Simulation summary

Task: estimate the hybrid DFT (HSE06) result for wurtzite-type GaN with lanthanum substituted on 25% of the cation sites (σ = 0, monodomain, single SQS configuration, Ga36La12N48) (remark: the same calculation in r2SCAN+rVV10 missed its lab check).
Answer: piezoelectric coefficient d33 7.1 pm/V, piezoelectric coefficient d31 -4.1 pm/V, piezoelectric coefficient d15 -8.3 pm/V and d33,f with in-plane substrate clamping, along c 3.87 pm/V

Task: estimate the DFT (r2SCAN) result for Zn-Hf co-doped wurtzite AlN with 4.17% Zn and 4.17% Hf on the cation sites (σ = 0, monodomain, single SQS configuration, Al44Zn2Hf2N48) (remark: the same calculation in r2SCAN+rVV10 missed its lab check).
Answer: piezoelectric coefficient d33 6.0 pm/V, piezoelectric coefficient d31 -2.4 pm/V, piezoelectric coefficient d15 -2.6 pm/V and d33,f with in-plane substrate clamping, along c 4.48 pm/V

Q: What does DFT (PBEsol) give for nickel-doped HfO2 in the polar Pca2_1 phase, Ni on 9.38% of cation sites with compensating V_O on 4.69% of O sites (at zero stress, single quasirandom Hf29Ni3O61 supercell without domain walls, tensor axes: 1 long axis, 3 along P (P = 0 in fluorite)) (remark: not checked against measurements; the gap is narrow, which makes responses unsure)?
A: The piezoelectric coefficient d33 is -1.9 pm/V, the piezoelectric coefficient d31 is -0.3 pm/V, the piezoelectric coefficient d32 is -1.3 pm/V, the piezoelectric coefficient d15 is 0.6 pm/V, the piezoelectric coefficient d24 is 16.0 pm/V and the d33,f with in-plane substrate clamping, along c is -2.53 pm/V.

Q: What does hybrid DFT (HSE06) give for wurtzite GaN with Sc on 8.33% of the cation sites (stress-free, one quasi-random Ga44Sc4N48 cell, single domain) (remark: the same calculation in r2SCAN+rVV10 missed its lab check)?
A: The piezoelectric coefficient d33 is 3.8 pm/V, the piezoelectric coefficient d31 is -1.8 pm/V, the piezoelectric coefficient d15 is -3.0 pm/V and the d33,f with in-plane substrate clamping, along c is 2.73 pm/V.

Task: estimate the DFT (LDA) result for wurtzite Al0.67Sc0.33N with Ca on 6.25% of the cation sites and compensating vacancies on 2.08% of the N sites (stress-free, one quasi-random Al29Sc16Ca3N47 cell, single domain) (remark: the same calculation in r2SCAN+rVV10 missed its lab check).
Answer: piezoelectric coefficient d33 30.8 pm/V, piezoelectric coefficient d31 -11.7 pm/V, piezoelectric coefficient d15 -3.8 pm/V and d33,f with in-plane substrate clamping, along c 14.57 pm/V

Task: estimate the DFT (LDA) result for polar orthorhombic (Pca21) HfO2 with Cr on 18.8% of the cation sites and compensating vacancies on 4.69% of the O sites (stress-free, one quasi-random Hf26Cr6O61 cell, single domain, axis 1 the long one and 3 along the polarization as counted from fluorite) (remark: not checked against measurements; uncertain, as one strain is very soft).
Answer: piezoelectric coefficient d33 -4.5 pm/V, piezoelectric coefficient d31 0.1 pm/V, piezoelectric coefficient d32 -2.2 pm/V, piezoelectric coefficient d15 -8.8 pm/V and piezoelectric coefficient d24 4.7 pm/V

Q: What does hybrid DFT (HSE06) give for Li-Ti co-doped wurtzite AlN with 8.33% Li and 16.7% Ti on the cation sites (σ = 0, monodomain, single SQS configuration, Al36Ti8Li4N48) (remark: the same calculation in r2SCAN+rVV10 missed its lab check)?
A: The piezoelectric coefficient d33 is 10.8 pm/V, the piezoelectric coefficient d31 is -3.7 pm/V, the piezoelectric coefficient d15 is -2.0 pm/V and the d33,f with in-plane substrate clamping, along c is 7.48 pm/V.

Task: estimate the r2SCAN+rVV10 result for Hf0.5Zr0.5O2 in the polar orthorhombic Pca2_1 structure with Al replacing 6.25% and Ge replacing 3.12% of the cations, charge-balanced by vacancies on 1.56% of the O sites (at zero stress, single quasirandom Zr15Hf14Al2GeO63 supercell without domain walls, tensor axes: 1 long axis, 3 along P (P = 0 in fluorite)) (remark: not checked against measurements; uncertain, as one strain is very soft).
Answer: piezoelectric coefficient d33 -2.4 pm/V, piezoelectric coefficient d31 -7.4 pm/V, piezoelectric coefficient d32 -2.2 pm/V, piezoelectric coefficient d15 -8.3 pm/V and piezoelectric coefficient d24 12.3 pm/V